LDA on r²SCAN+rVV10 geometries predicts that an unsupported 6-cation-layer Hf0.5Zr0.5O2 (100) slab cleaved from the antipolar Pbca phase (10.0 x 5.2 x 5.1 Å reference cell for hkl, interleaved Hf and Zr planes, top and bottom surfaces each with 2 HCl adsorbed per 27 Å² cell) (remark: not checked against measurements; sensitive to the arrangement of H) has a magnitude of the difference between its faces' vacuum levels of 0.00 eV.
RPBE predicts that Co substituting for Al at the coincidence interface of Al-terminated θ-CuAl2(001) with Ti(0001) (areal solute density 1/1.08 nm⁻², commensurate 3:15 surface cells, θ = 15°, ε(Ti) = 0.1%, -3.6%) (remark: the same calculation in r2SCAN missed its lab check; an idealized interface, with no sites tried inside the Ti; the partner has distorted; may depend strongly on the coverage; the interface was relaxed in a higher electronic state; the conductor would break within itself first; the fracture surfaces are metastable) has a Rice-Wang change in the work of separation per solute atom (negative if embrittling) (solute on the CuAl2 fracture surface) of 0.61 eV.
r²SCAN+rVV10 predicts that antipolar orthorhombic Pbca ZrO2 with a gallium cation fraction of 6.25% and a compensating oxygen-vacancy concentration of 1.56% of O sites (film constrained in plane to the (001) net of the polar phase, biaxially strained by -2%, own lowest-energy orientation, alloy modeled by one Zr30Ga2O63 SQS) has a volume per cation site of 33.47 Å³ and a mean in-plane stress (positive if tensile) of 0.3 GPa.
RPBE predicts that an ordered substitutional alloy with Cd occupying 1/16 of the W sites in W [No. 229] (W15Cd cell in Pm-3m, no net charge) has a mean lattice constant a (of the host's cell) of 3.209 Å.
optB86b-vdW on r²SCAN geometries predicts that vacancy-assisted Bi migration in orthorhombic TiSi2 [No. 63] (Si-site substitution plus Si vacancy, a < c < b cell convention) (remark: the same calculation in r2SCAN missed its lab check) has an activation energy of diffusion at a fixed vacancy concentration of 0.18 eV.
DFT (r2SCAN) gives a Ga atom (neighbours O at 1.81, 1.83, 1.86 and 1.88 Å; nearest metal Ga at 2.82 Å) in amorphous In-Ga oxide (In:Ga = 1:5) (defect-free, quenched sample 7) (remark: not checked against measurements; a learned potential made the glass) an initial-state Ga 1s binding-energy shift (relative to its element's mean in the defect-free film) of 0.09 eV.
r²SCAN+rVV10 predicts that the band of the torsion of OH bonded to Si (mixed with the C-C stretch of CH3 bonded to C; one mode per cell) at the reacting site after the step O-HfCl3* + tBuOH → O-HfCl2(OtBu)* + HCl (earlier: HfCl4 binds at O-H and loses Cl as HCl) on hydroxylated (101) face of α-cristobalite SiO2 with 4.9 OH nm⁻² present as single silanols (1.6 nm² surface cell) (remark: the product may have lower forms) has a share of the named motion in the band of 46 %.
HISS gives a N substitutional on O in rutile GeO2 (N↑ − N↓ equivalent to 1 μB at q = +4 and 0 μB at q = +3, higher-lying local minimum at q = +3) (remark: it has rearranged away from the named sites; the same atoms are lower as another defect; one charge is never the lowest (negative U); such barriers missed their lab check, and real ones can be far lower) a classical capture barrier from the configuration-coordinate curves (electron capture at charge +4) of 0.40 eV, a Marcus capture barrier (electron capture at charge +4) of 0.50 eV, a classical capture barrier from the configuration-coordinate curves (hole capture at charge +3) of 0.03 eV and a Marcus capture barrier (hole capture at charge +3) of 0.04 eV.
PBEsol ΔSCF on r²SCAN+rVV10 geometries gives a Cl atom (in Cl4Nb; bonded to Nb) of reacted NbCl5 (split into Cl4Nb (on Ir and O) and Cl (on Ir)) on Ir(111)-(2×2) with 0.25 ML of O in fcc sites (coverage 0.98 × 10¹⁴ cm⁻²) (remark: its lab check passed, but had no case like this; other products may be lower) a core-level Cl 2p3/2 binding energy (from the Fermi level, calibrated to one measured line) of 197.67 eV.
LAK on r²SCAN geometries gives an H atom (neighbours Ga at 1.56 Å (which has 3 O), In at 2.24 Å (5 O); nearest O at 2.69 and 2.85 Å) at an O vacancy holding one H (charge -1; as H on metal; the missing O was bonded to 2 In and 1 Ga; nearest metals Ga at 1.9 Å, In at 2.3 Å, In at 2.5 Å, In at 3.6 Å and Ga at 3.7 Å) in amorphous oxide of In and Ga in the atomic ratio 1:1 (remark: such values missed their lab check, which had only other elements; a learned potential made the glass; it may ionize in a larger cell; metals trap two of the electrons, and in HSE06 such forms are almost never as stable as charge +1) a quadrupole coupling C_Q of ²H of 0.085 MHz and a field-gradient asymmetry η of 0.10.
DFT (r2SCAN) gives a threefold-coordinated N with a dangling bond (bonded to two Si and one Ga) near Si3N4/Al0.25Ga0.75N interfaces on polar Al0.25Ga0.75N faces (1.4 Å into the amorphous Si3N4 from interface 1, the metal face, (0001), of Al0.25Ga0.75N against Si3N4, total charge 0, reaction: N-H + H′2 → N-H′ + HH′) (remark: one path at one site in one model; more than one step, with one saddle converged; only H's modes are counted; not checked against measurements) a zero-point correction to the forward barrier (with hydrogen) of -0.114 eV, a zero-point correction to the forward barrier (with deuterium) of -0.080 eV, a zero-point correction to the reverse barrier (with hydrogen) of -0.113 eV, a zero-point correction to the reverse barrier (with deuterium) of -0.080 eV, a zero-point correction to the reaction energy (with hydrogen) of 0.000 eV and a zero-point correction to the reaction energy (with deuterium) of 0.000 eV.
r²SCAN with semicore states gives a Zn atom (bonded to 4 O at 1.92 to 2.02 Å) in amorphous oxide of Ga and Zn in the atomic ratio 1:2 (no defects, quench #7) (remark: such values missed their lab check; a learned potential made the glass) a quadrupole coupling C_Q of ⁶⁷Zn of 23.1 MHz.
RPBE gives Ti-for-W substitution at the (103)[010] symmetric tilt grain boundary in WSi2 with the C11b structure (areal solute density 1/1.00 nm⁻²) (remark: not checked against measurements) a segregation energy from a substitutional site in bulk WSi2 (negative if bound) (most stable site) of -0.28 eV.
ωB97X-D3(BJ) predicts that the vapor-phase ligand metathesis of WOF4 with BCl3 giving WOClF3 and BCl2F has a W-Cl distance (new bond in the first product) of 2.27 Å, a W-Cl Mayer bond order (new bond in the first product) of 1.13, a Hirshfeld charge on the W in the first product of 0.92 e, a B-F distance (new bond in the second product) of 1.32 Å, a B-F Mayer bond order (new bond in the second product) of 1.27 and a Hirshfeld charge on the B in the second product of 0.25 e.
r²SCAN on r²SCAN+rVV10 geometries gives a C atom (bonded to H, C and N; C-C 1.36 Å, C-N 1.38 Å) of intact adsorbed pyrrole on bare (100)-oriented germanium surface with asymmetric dimers in a primitive (2×2) pattern (coverage 0.78 × 10¹⁴ cm⁻²) a Bader charge of C (ground state) of 0.25 e.
r²SCAN ΔSCF gives the complex formed by a C substitutional on P and P on the In site in cubic InP [No. 216] (charge -1, atom: In with 1 C at 2.32 Å and 3 P at 2.58 to 2.59 Å, 2.3 Å from the defect) (remark: such values missed their lab check, which had only other elements; one k-point can split like atoms by about 0.3 eV) a core-level In 3d binding-energy shift (relative to the perfect crystal) of -0.13 eV, an initial-state part of the In 3d shift (relative to the perfect crystal) of -0.12 eV and a final-state (screening) part of the In 3d shift (relative to the perfect crystal) of -0.01 eV.
transition-state theory with Eckart tunneling on PBE0-D3(BJ)//ωB97X-D3(BJ) gives the vapor-phase ligand metathesis of Al(CH3)2Cl with BBr3 giving Al(CH3)BrCl and BBr2CH3 (remark: not checked against measurements) a log10 of the rate constant in cm³ molecule⁻¹ s⁻¹ (100 °C, high-pressure limit) of -16.6, a log10 of the rate constant in cm³ molecule⁻¹ s⁻¹ (200 °C, high-pressure limit) of -16.3, a log10 of the rate constant in cm³ molecule⁻¹ s⁻¹ (300 °C, high-pressure limit) of -16.1 and a log10 of the rate constant in cm³ molecule⁻¹ s⁻¹ (400 °C, high-pressure limit) of -15.9.
r²SCAN with a full core hole gives an O atom (of a hydroxyl; neighbours Ga at 1.91 Å (which has 4 O), Ga at 1.98 Å (5 O), In at 2.50 Å (6 O); H at 0.983 Å; 0.98 Å from the defect) at interstitial H (charge +1; as a hydroxyl; nearest metals Ga at 2.4 Å, Ga at 2.5 Å, Ga at 2.8 Å, Ga at 2.8 Å and In at 3.2 Å) in amorphous multicomponent oxide with In, Ga and Zn cations in a mole ratio of 2:3:1 (remark: such values missed their lab check; a learned potential made the glass) a shift of the onset of the O K-edge absorption (relative to the same atom without the defect) of 2.47 eV and a shift of the centroid of the O K-edge absorption (relative to the same atom without the defect) of 1.11 eV.
DFT (r2SCAN) gives a Zn atom (bonded to 4 O; 3.39 Å from the defect) at an O vacancy holding one H (charge -1; as H on metal; the missing O was bonded to 2 In and 2 Zn; nearest metals Zn at 1.9 Å, In at 1.9 Å, Zn at 2.1 Å, In at 2.4 Å and Zn at 2.7 Å) in amorphous oxide of In and Zn in the atomic ratio 1:3 (remark: not checked against measurements; a learned potential made the glass; it may ionize in a larger cell; metals trap two of the electrons, and in HSE06 such forms are almost never as stable as charge +1; without the cell's charged background, about 0.2 eV higher per unit of positive charge; with the core hole its sign may differ) an initial-state Zn 1s binding-energy shift (relative to its element's mean in the defect-free film) of 0.40 eV and an initial-state Zn 1s binding-energy shift (relative to the same atom without the defect) of 0.07 eV.
r²SCAN+rVV10 gives a W atom (bonded to 5 Cl, and to O of the surface) of intact adsorbed WCl5 on Ru(0001) with a quarter monolayer of atomic oxygen adsorbed at hcp hollows in a (2×2) arrangement (coverage 0.99 × 10¹⁴ cm⁻²) a shortest bond length W-Cl of 2.30 Å, a longest bond length W-Cl of 2.55 Å, a bond length W-O (to the surface) of 2.01 Å and a height above the adsorbate-free surface's top heavy atom of 1.5 Å.
r²SCAN on HSE06 geometries gives Ni on Sn's site in rutile SnO2 [P42/mnm] (charge +1, spin 1/2, about C2v symmetry, nucleus: O with 1 Ni at 1.93 Å and 2 Sn at 2.30 Å, with the most spin) (remark: in a test radical the isotropic part was over 25% off the all-electron value) an isotropic ¹⁷O hyperfine coupling a of -81.1 MHz and an axial ¹⁷O hyperfine coupling b (A∥ = a + 2b) of -97.2 MHz.
r²SCAN+rVV10 predicts that the etch step *ZrCl + HCl(g) → *ZrCl-Cl + H (on 1 O), where Cl is shared with Zr (HCl splitting its H-Cl bond; once the site has reacted with 1 HCl) on bare (001) surface of monoclinic ZrO2 (cell area 1.07 nm²) (remark: the surface is metastable, as it has a lower form) has a length of the new Zr-Cl bond in the product of 2.71 Å.
HSE06 (relaxed in HSE06) gives substitutional Cl on the O site in amorphous Ga-Zn-O (Ga:Zn = 1:5) (O site, originally CN = 3 with r(O–Ga) = 1.82, 1.84 Å and r(O–Zn) = 1.98 Å) (remark: a learned potential made the glass; not checked against measurements; one site in one model) a Fermi level, counted upwards from the conduction band minimum, at which the ion takes two electrons and parts into a neutral O vacancy and a distant ion (charge +1) of -0.07 eV.
DD-PBE0 on HSE06 geometries predicts that the complex formed by a C substitutional on Al and a La substitutional on Al in corundum (Al2O3) (charge -2, spin 1/2, about C1 symmetry, nucleus: Al with 3 O at 1.80 to 1.88 Å and 1 C at 2.11 Å, 2.11 Å from the atom with the most spin) has a quadrupole coupling eQVzz/h of ²⁷Al of 5.82 MHz and a net spin on the atom (in its Voronoi cell) of 0.016 electrons.
PBEsol on HSE06 geometries gives Cl on Si's site in diamond cubic Si [Fd-3m] (charge 0, spin 1/2, about C1 symmetry, nucleus: Si with 4 Si at 2.35 to 2.36 Å, 3.63 Å from the atom with the most spin) (remark: may be spin-contaminated) a net spin on the atom (in its Voronoi cell) of 0.025 electrons.
hybrid DFT (HSE06) gives interstitial Ag in cuprite (Cu2O) (remark: a lower state may be missing; a further charge may be stable; this method missed its lab check) a highest stable charge of 1 e and a lowest stable charge of 0.00 e.
rev-vdW-DF2 predicts that SiH3SiH2 on the (321) surface of molybdenum precovered with 5.4 iodine atoms per nm² (supercell area of 1.11 nm²) (remark: an adsorbate has partly split; an adsorbed state may be short-lived) has a shortest bond from adsorbate Si to surface Mo of 2.51 Å, a shortest bond from adsorbate H to surface Mo of 1.83 Å, a longest Si-H bond length within the adsorbate of 1.73 Å and a Si-Si bond length within the adsorbate of 2.68 Å.
DFT (r2SCAN) gives N on C's site next to a vacancy of C in 3C-SiC [F-43m] (3C polytype, charge -1, Cs symmetry, atom: the defect's N, with 3 Si as neighbours) a single-atom (Einstein) wavenumber (stiffest axis, with all other atoms held) of 714 cm-1, a single-atom (Einstein) wavenumber (middle axis, with all other atoms held) of 708 cm-1 and a single-atom (Einstein) wavenumber (softest axis, with all other atoms held) of 455 cm-1.
r²SCAN+rVV10 gives a shorted capacitor of polar (Pca21) Hf0.5Zr0.5O2 (111) between Pt(111) electrodes (6 cation planes thick, ordered alloy, fcc Pt strained to fit the film, abrupt single-domain model, polarization counted from cubic fluorite, with 1/2 O added for each outermost cation at its top interface, polarized toward the top interface, at the interface that the polarization points toward) (remark: not checked against measurements; an electrode reconstructed; the film became distorted at an interface; the film reconstructed here) a distance from the film's outermost cations to the electrode's first plane of 3.09 Å, a buckling of the electrode's first plane of 0.19 Å, a Bader charge of the nearer half of the electrode of 1.78 e/nm², a mean Bader charge of the film's outermost O of -1.18 e and a greatest height of the film's O beyond its outermost cations of 1.23 Å.
DFT (r2SCAN) gives Al substituting for Si at the coincidence interface of Si-terminated CoSi2(111) with N-terminated WC-type TaN(0001) (one solute atom per 0.86 nm², matched at 7:12 surface cells, rotated by 10.9°, TaN strained by -2.2% and -2.2%) (remark: not checked against measurements; an idealized interface, with no sites tried inside the TaN; a lower structure may exist; the clean interface may be only metastable; the conductor would break within itself first; the fracture surfaces are metastable) a free-surface segregation energy from a substitutional site in bulk CoSi2 (negative if bound) (solute on the CoSi2 fracture surface) of -0.05 eV.
DD-PBE0 on HSE06 geometries gives the complex formed by a Ba substitutional on Hf and a S substitutional on O in monoclinic HfO2 (charge +1, spin 1/2, on the O site with 3 Hf at a mean 2.08 Å, about C1 symmetry, nucleus: O with 3 Hf at 2.04 to 2.13 Å, 2.46 Å from the atom with the most spin) (remark: this charge is never the stable one) an isotropic ¹⁷O hyperfine coupling a of -29.0 MHz, an axial ¹⁷O hyperfine coupling b (A∥ = a + 2b) of -15.7 MHz, a quadrupole coupling eQVzz/h of ¹⁷O of 1.21 MHz and a net spin on the atom (in its Voronoi cell) of 0.096 electrons.
ωB97X-D3(BJ) gives the vapor-phase ligand metathesis of GaF3 with GeH4 giving GaHF2 and GeH3F a Ga-F distance (reacting bond in the first reactant) of 1.73 Å, a Ga-F Mayer bond order (reacting bond in the first reactant) of 1.06, a Hirshfeld charge on the Ga in the first reactant of 0.83 e, a Ge-H distance (reacting bond in the second reactant) of 1.53 Å, a Ge-H Mayer bond order (reacting bond in the second reactant) of 0.96 and a Hirshfeld charge on the Ge in the second reactant of 0.24 e.